Simulation summary

| crystal | space group | system | theory | remark | surface energy per unit area [J/m^2] |
|---|---|---|---|---|---|
| Ni2PdB | Cmcm | (001)-oriented surface, slab thickness = 10.0 Å | PET-OMat-S (machine-learned potential) | - | 1.92 |
| Cu3NiLa3 | C2/m | (001)-oriented surface, slab thickness = 14.5 Å | SOGGA | doubtful: it includes the strain energy of another functional's geometry | 1.11 |
| HgLiRbF6 | P312 | (11-20)-oriented surface, slab thickness = 8.1 Å | HSE12s+SOC | doubtful: it includes the strain energy of another functional's geometry | 0.05 |
| Zn2MgTe3 | C2221 | (110)-oriented surface, slab thickness = 11.8 Å | AM05 | doubtful: it includes the strain energy of another functional's geometry | 0.40 |
| Ca4PdIn | C2/c | (100) surface, 8.5 Å film | vdW-DF2 | doubtful: it includes the strain energy of another functional's geometry | 0.67 |
| Pd2Ti3 | P4/mmm | (110)-oriented surface, slab thickness = 6.0 Å | DFT-PBEsol | - | 2.04 |
| NbFeSr2O6 | P21/c | (010)-oriented surface, slab thickness = 5.6 Å | DFT-PBEsol | not the ground state | 0.90 |
| Fe3VTa2 | P63/mmc | (10-10)-oriented surface, slab thickness = 4.2 Å | DFT-r2SCAN | doubtful: it includes the strain energy of another functional's geometry | 2.98 |
| Pb5SSe2Te2 | Imm2 | (010)-oriented surface, slab thickness = 9.3 Å | DFT-r2SCAN | - | 0.22 |
| SnCaTeO6 | P312 | (11-20)-oriented surface, slab thickness = 5.3 Å | DFT-PBEsol | - | 1.29 |
| AuSnInSe3 | Cmcm | (110) surface, 11.5 Å film | DFT (LDA) | doubtful: it includes the strain energy of another functional's geometry | 0.56 |
| IrTi2 | I4/mmm | (100)-oriented surface, slab thickness = 7.6 Å | PET-OMat-S (machine-learned potential) | - | 2.51 |
| L12 Ir3Ti | Pm-3m | (111)-oriented surface, slab thickness = 11.1 Å | PET-MAD-S 1.6 (machine-learned potential) | - | 2.78 |
| Sr4ZnIn3 | P4/mmm | (110) surface, 8.3 Å film | DFT (LDA) | doubtful: it includes the strain energy of another functional's geometry | 0.76 |
| Mg2RhSi | P63/mmc | (10-10) surface, 3.6 Å film | r2SCAN+SOC | doubtful: it includes the strain energy of another functional's geometry | 1.47 |
| Cd2Au4Ca | I4/mmm | (100)-oriented surface, slab thickness = 7.1 Å | DFT-r2SCAN | - | 0.97 |